Calculated properties

According to PBEsol+D3(BJ), Na2Pb2Cl3I3 (P-4m2) has a harmonic mean of the directional hole effective masses of 0.637 mₑ.

According to GGA-PBEsol, YScO3 (R32) has a minimum optical phonon frequency ω_min at the Γ point (imaginary modes negative) of 165.2 cm^-1, a mean electronic dielectric constant ε∞ of 4.525, an isotropically averaged refractive index n(λ → ∞) of 2.127 and a double refraction (ne − no) of -0.069.

At the AM05 level, orthorhombic In3Sb (No. 25) (remark: doubtful: it includes the strain energy of another functional's geometry) shows a ΔEf of 0.04 eV/atom.

According to r²SCAN, monoclinic Nb2TiWO8 (No. 8) (pressure: 9 GPa) (remark: doubtful: the cells may differ in a second way, such as a distortion that only some of them made, so their differences needn't come from the stated change) has a longest W bond length in the first coordination shell of 2.236 Å and a ΔV/V0 of -7.003 %.